Within MGGAC, Y substituting for Mg in orthorhombic MgSiN2 in Pna21 (1 in 8) is found to have a net μ_spin per cell of 1.004 μB and a largest atomic spin magnetic moment of 0.487 μB.
a (11-20)-oriented Ca2Ga2LaZn2 surface in R-3m (11.1 Å thick film) was studied in r2SCAN (remark: doubtful: the cells may differ in a second way, such as a distortion that only some of them made, so their differences needn't come from the stated change), where its work function φ equals 3.39 eV.
Within PBEsol, scheelite F4LiY is found to have a formation enthalpy of -3.80 eV/atom.
Within optB88-vdW, a (1 1 0)-oriented full-Heusler Ru2SiTi surface (18.9 Å thick film) is found to have a N(E) within ~0.2 eV of EF of 0.240 states/eV per atom.
Within PBEsol, BiNiSn6 in C2/m is found to have an elastic Debye temperature θD of 135.3 K.
A Bi_Sn center in Pt2Sn3 in R-3c (substitution level 1/18) was studied in r2SCAN, where its a-axis length equals 6.851 Å, its lattice constant c equals 17.05 Å, its mean dopant-site bond length (CN = 4) equals 2.795 Å and its atomic volume change ΔΩ/Ω0 equals 0.651 %.
Within r2SCAN+SOC, a (0 0 1)-oriented Ca3CuRh surface in Pmmn (12.9 Å thick film) is found to have a N(E) within ~0.2 eV of EF of 0.372 states/eV per atom.
a (0 0 1)-oriented GeLaRh surface in C2/m (5.2 Å thick film) was studied in HSE06, where its N(E) within ~0.2 eV of EF equals 0.599 states/eV per atom.
SnBiSe in P3m1 was studied in HSE06, where its calculated maximum gap around the Fermi energy equals 0.219 eV and its calculated HOMO-LUMO energy gap ΔEHL equals 0.219 eV.
CaHgSn in P6_3mc was studied in r2SCAN, where its formation enthalpy equals -0.60 eV/atom.
Within PBEsol, Br6Rb2Te in I4/m is found to have a formation enthalpy of -1.21 eV/atom.
Within PBEsol, a V_Al× center (site 5 of 5) in Al9Ni2 in P2_1/c (44-atom supercell) is found to have a N(E) within ~0.4 eV of EF of 0.320 states/eV per atom.
GaIn8Sn6 in R-3 was studied in LDA (remark: doubtful: it includes the strain energy of another functional's geometry), where its formation enthalpy equals 0.05 eV/atom.
A Mg_Cd center (3-fold site) in As3Cd4Na in R-3m (substitution level 1/16) was studied in HSE06 (remark: doubtful: it includes the strain energy of another functional's geometry), where its energy of substitution equals -0.97 eV.
Within r2SCAN+rVV10, AgCo2Cu3 in P3m1 is found to have a formation enthalpy of 0.15 eV/atom.
Within TM, Sc4CuAu3Ga4 in Pm (remark: doubtful: it includes the strain energy of another functional's geometry) is found to have a formation energy referenced to the Pnma phases of ScCuGa and ScAuGa of 5.257 meV per atom.
Within HLE16, a (001)-oriented film of LuO4V (film thickness ~8 Å, plane indexed on the ordered lattice, S replacing the outermost O atoms) is found to have an IP of 8.19 eV.
Within TM, a nanosheet of S2Se6Sn3Ta in P2/m (2 ML) is found to have a N(E) within ~0.2 eV of EF of 0.157 states/eV per atom.
An O_i× center in PdS8V4 in I-4m2 (26-atom supercell) was studied in r2SCAN, where its maximum atomic displacement in the host lattice equals 1.486 Å.
Within PBEsol, a (1 1 0)-oriented Rh5W4Zn surface in P4/mmm (5.8 Å thick film) is found to have a work function φ of 4.77 eV.
Within DD-RSH-CAM, Br substituting for O (site 4 of 4) in BaH2I2O7 in C2/c (1 in 14) (remark: doubtful: a missing or small moment may come from starting with too little spin, or none) is found to have a calculated maximum gap around the Fermi energy of 2.962 eV, a calculated HOMO-LUMO energy gap ΔEHL of 0.000 eV, a net μ_spin per cell of 0.000 μB and a largest atomic spin magnetic moment of 0.000 μB.
Within r2SCAN, AuInSn in P6_3mc is found to have a N(E) within ~0.4 eV of EF of 0.395 states/eV per atom.
Within PBEsol, Ni substituting for Pd in W2Ir9Pd in P4/mmm (1 in 4) is found to have an energy of substitution of -0.09 eV.
Within r2SCAN+SOC, a Va_S× center (next to 1 Mo and 2 V) in a sheet of MoS4V (36-atom supercell) is found to have a work function φ of 5.85 eV.